{"formula": "α-cristobalite SiO2(101) with 4.9 single silanols per nm²", "case": "etch step (*O)2SiF2 + H(g) → (*O)SiHF2 + *O• (H• breaking the Si-O back bond, from the Si side; once the site has reacted with 1 HF), 1.63 nm² cell", "xc": "rev-vdW-DF2//r2SCAN+rVV10", "remark": "r2SCAN+rVV10 missed its lab check on barriers; semilocal DFT tends to lower or remove radicals' barriers", "barrier height measured from the adsorbed state [eV]": 1.82, "energy of the TS referenced to the separated reactants [eV]": 1.75, "reverse reaction barrier [eV]": 0.21, "overall activation energy, taken as the largest climb from any state to a later one [eV]": 1.82}
{"formula": "gas-phase reaction IrCp(cod) → IrCp + cod", "case": "cod: 1,5-cyclooctadiene", "xc": "a collision-limit estimate on r2SCAN-D4//PBE0-D3(BJ)", "remark": "not checked against measurements", "log₁₀ of the upper-bound high-pressure-limit rate coefficient in s⁻¹ at 200 °C": -33.8, "log₁₀ of the upper-bound high-pressure-limit rate coefficient in s⁻¹ at 300 °C": -24.3, "log₁₀ of the upper-bound high-pressure-limit rate coefficient in s⁻¹ at 400 °C": -17.6}
{"formula": "H⁻ + Hf(O)H⁺ (rearranged) ion-pair channel of gas-phase Hf(O)H2 under electron impact", "xc": "B2GP-PLYP-D3(BJ)//ωB97X-D3(BJ)", "remark": "not checked against measurements", "0 K thermochemical threshold energy [eV]": 9.88}
{"formula": "reaction CoH(CO)3(g) + e⁻ → CoH(CO)2⁻(g) + CO(g)", "xc": "CCSD(T)//ωB97X-D3(BJ)", "remark": "not checked against measurements; some of this molecule's thresholds have a large triples correction; spin-contaminated", "0 K thermochemical threshold energy [eV]": 0.41}
{"formula": "one Ni atom on free-standing monolayer 1H-WSe2 with two Se vacancies, one in each face and as close as they can be", "xc": "r2SCAN+rVV10", "remark": "not checked against measurements", "trans-sheet penetration energy barrier measured from the as-landed position [eV]": 1.93}
{"formula": "bare W(110)", "case": "reaction MoO2Cl2 → MoO2Cl2* (between the inhibitors) at a full inhibitor layer of butylphosphonic acid (bound by BuPO3H2 → PC4H10O3* + ½ H2; 5.4 per nm²), less one molecule per cell,, 1.48 nm² cell", "xc": "optB88-vdW//r2SCAN+rVV10", "remark": "not checked against measurements; the adsorbed precursor is ionized, so this holds only at about one per cell; the inhibitors move aside, over an unknown barrier; the reference layer relaxed to a lower form; the top may be a constrained point on the way into the layer", "barrier height measured from the adsorbed state [eV]": 0.71}
{"formula": "gas-phase ion-pair formation e⁻ + SiMe3(SH) → SiMe3⁺ + SH⁻ + e⁻", "xc": "PBE0-D3(BJ)//ωB97X-D3(BJ)", "remark": "not checked against measurements", "0 K thermochemical threshold energy [eV]": 7.99}
{"formula": "strontium-doped ZrO2, monoclinic P21/c polymorph, 3.12% cation-site substitution, 1.56% of O sites vacant as compensation", "case": "epitaxial constraint: polar phase (001), biaxial strain +2%, orientation of lowest energy for this phase, 1 SQS, Zr31SrO63", "xc": "r2SCAN meta-GGA", "remark": "not checked against measurements", "ε_r^S (static, mean)": 20.2, "static permittivity normal to the film at fixed strain, with its long axis in the film's plane and its twofold axis in the film's plane": 22.6, "mean high-frequency relative permittivity": 4.77, "minimum principal static dielectric constant (clamped, constant strain)": 17.2, "intermediate principal value of the clamped static dielectric tensor": 20.8, "maximum principal static dielectric constant, strain-clamped": 22.6}
{"formula": "Hf0.5Zr0.5O2:(Sc,Ta) in the polar Pca2₁ phase, on 3.12% and 3.12% of cation sites respectively", "case": "0 GPa, Hf15Zr15ScTaO64 quasirandom supercell, single configuration, single domain, 1-axis on the long axis, 3-axis on the polarization vector as defined from cubic fluorite", "xc": "r2SCAN+rVV10", "piezoelectric tensor component e33 at fixed internal coordinates [C m⁻²]": 0.64, "ion-relaxation contribution to e33 [C m⁻²]": -2.15, "clamped-ion C33 [GPa]": 440}
{"formula": "wurtzite Al0.67Sc0.33N with Ge on 18.8% of the cation sites and compensating vacancies on 6.25% of the cation sites", "case": "stress-free, one quasi-random Al20Sc16Ge9N48 cell", "xc": "HSE06 hybrid DFT", "remark": "not checked against measurements", "a-axis lattice parameter [Å]": 3.299, "lattice parameter c [Å]": 4.937}
{"formula": "In segregated at the Σ9 (221)[1-10] symmetric tilt grain boundary in bcc Mo", "case": "X_Mo substitutional at the GB, distance to GB plane 2.3 Å, one X atom per 0.89 nm²", "xc": "r2SCAN meta-GGA", "remark": "this method missed its lab check", "E_seg relative to a substitutional site in bulk Mo (negative if bound) [eV]": -0.64}
{"formula": "zb-Al0.75Sc0.25N supercell with Be substituted at 12.5% of the cation positions and 4.17% of the N positions emptied to compensate", "case": "zero stress, one Al30Sc12Be6N46 special quasirandom structure (SQS)", "xc": "r2SCAN meta-GGA", "remark": "not checked against measurements", "a-axis lattice parameter [Å]": 4.469}
{"formula": "amorphous oxide of In and Ga in the atomic ratio 1:5", "case": "O atom (bonded to 3 Ga; 3.13 Å from the defect) at interstitial H (charge +1; as a hydroxyl; nearest metals Ga at 2.3 Å, Ga at 2.4 Å, Ga at 2.5 Å, In at 3.1 Å and In at 3.2 Å)", "xc": "LAK on r2SCAN geometries", "remark": "such values missed their lab check; a learned potential made the glass", "¹⁷O quadrupole coupling constant (C_Q) [MHz]": 4.46}
{"formula": "Ti(CH3C(CH2)CH3)CpCl2 adsorbed on Al-terminated γ-TiAl(110)", "xc": "rev-vdW-DF2", "remark": "this method missed its lab check", "formation energy (reference phases: Ti(s), CH4(g), HCl(g), H2(g)) [eV]": 4.50}
{"formula": "a-InGaZnO4 (cooling rate 3 K/ps)", "case": "mean spectrum of 8 random O atoms, pristine, quenched model 2, 1 eV broadening, energies calibrated against the measured ZnO peak", "xc": "r2SCAN with half a core hole", "remark": "not checked against measurements; a learned potential made the glass", "maximum cross-section σ_max of the 1st of 2 O K-edge absorption peaks [Mb]": 0.95, "X-ray absorption cross-section σ at the 2nd of 2 O K-edge peaks [Mb]": 0.98}
{"formula": "TiSi2", "sg": "Fddd", "case": "He trapped at a vacancy of Si", "xc": "r2SCAN meta-GGA", "remark": "not checked against measurements", "base-10 logarithm of the number of vacancies per host atom needed to bind half of the helium atoms at 100 °C": -36.3, "base-10 logarithm of the number of vacancies per host atom needed to bind half of the helium atoms at 400 °C": -20.2, "base-10 logarithm of the number of vacancies per host atom needed to bind half of the helium atoms at 800 °C": -12.7}
{"formula": "amorphous phase of In-Ga-Zn-O with 5:1:3 cation stoichiometry", "case": "O atom (bonded to 2 In and 2 Zn; 2.91 Å from the defect) at interstitial H (charge +1; as a hydroxyl; nearest metals Zn at 2.3 Å, Zn at 2.6 Å, In at 2.6 Å, In at 2.6 Å and Ga at 2.8 Å)", "xc": "HSE06 on r2SCAN geometries", "remark": "such values missed their lab check; a learned potential made the glass", "¹⁷O quadrupole coupling constant (C_Q) [MHz]": 3.85}
{"formula": "an adlayer of NH on Co(0001)", "case": "0.85 nm² cell", "xc": "rev-vdW-DF2", "remark": "lies above a mixture of thinner and denser layers in rev-vdW-DF2", "surface work function at 10.6 adsorbates/nm² [eV]": 2.70, "q_Bader per adsorbate (average, 10.6 nm⁻²) [e]": -0.65}
{"formula": "dissociation of adsorbed RuO3(OH) into adsorbed RuO3 and adsorbed OH on the Ru/Si-terminated (110) surface of CsCl-type RuSi", "xc": "rev-vdW-DF2", "remark": "this method missed its lab check; the surface itself rearranges; only an estimate, as no saddle converged; a reactant or product has no intact minimum", "forward barrier E_a,fwd, referenced to the adsorbed reactant [eV]": 0.66}
{"formula": "amorphous Al2O3 between Mo(110) electrodes", "case": "Mo atom (bonded to 1 O at 2.41 Å and 10 Mo at 2.60 to 3.25 Å; in the electrode's outer plane) in a stack", "xc": "LAK ΔSCF on r2SCAN geometries", "remark": "atoms' shifts narrowly missed their lab check; one small model of the interface; the stack has a lower, rebuilt form", "BE(Mo 3d5/2) from the Fermi level after calibration against a single measured line [eV]": 228.08, "Mo 3d core-level shift relative to the mean binding energy inside the electrode [eV]": -0.04}
{"formula": "single Li impurity atom in densified SiO2 glass", "case": "for q = 0, averaged over cells with only the lowest-energy site of each counted", "xc": "HSE06 on r2SCAN geometries", "remark": "not checked against measurements; the glass is a bond-switching model; charge or spin leaves the guest in some cells", "solution energy referenced to the isolated Li atom [eV]": -1.21}
{"formula": "free pair of neutral nickel and germanium atoms", "case": "b = 0 trajectory on the lowest electronic state found, as a function of relative translational energy", "xc": "scalar-relativistic Hartree-Fock", "remark": "not checked against measurements", "apsis of the collision at 1 eV [Å]": 1.999, "apsis of the collision at 3 eV [Å]": 1.814, "apsis of the collision at 10 eV [Å]": 1.513, "apsis of the collision at 30 eV [Å]": 1.259, "apsis of the collision at 100 eV [Å]": 0.999, "apsis of the collision at 300 eV [Å]": 0.781}
{"formula": "methylated silica glass (SiCOH) with three Si atoms per methyl group (simulation cell Si30C10O55H30)", "case": "reaction Si-O + HF → Si-F + H-O of one molecule with one Si-O bond, one bond chosen as representative, 1.61 Å long, coordination 4 O at the attacked Si and 2 Si at the leaving O, angle at that O 132°", "xc": "transition-state theory on r2SCAN+rVV10", "remark": "not checked against measurements; the glass is a bond-switching model; the highest of 2 saddles; no tunnelling or back reaction", "base-10 logarithm of the ZPE-inclusive rate prefactor in s⁻¹ at 25 °C": 13.0, "log₁₀ k (k in s⁻¹, from the reactant complex, 400 °C)": 1.8, "log₁₀ k_eff (effective rate per bond in s⁻¹, equilibrium with 1 bar gas, 400 °C)": -1.6, "base-10 logarithm of the ZPE-inclusive rate prefactor in s⁻¹ at 400 °C": 12.2, "log₁₀ k (k in s⁻¹, from the reactant complex, 900 °C)": 6.0, "log₁₀ k_eff (effective rate per bond in s⁻¹, equilibrium with 1 bar gas, 900 °C)": 1.4}
{"formula": "the gas-phase dissociative electron attachment e⁻ + ZrCl4(NH3) → ZrCl3(NH3) + Cl⁻", "xc": "B2GP-PLYP-D3(BJ)//ωB97X-D3(BJ)", "remark": "not checked against measurements", "0 K thermochemical threshold energy [eV]": 1.33}